Crystal	Space group	System	Method	Mean nearest-neighbour (NN) distance of germanium for a coordination number of 3 [Å]	Mean nearest-neighbour (NN) distance of tin for a coordination number of 3 [Å]
ordered Sn0.5Ge0.5S0.25Se0.25Te0.5	No. 6	4:4 superlattice	r2SCAN+rVV10	2.651	2.822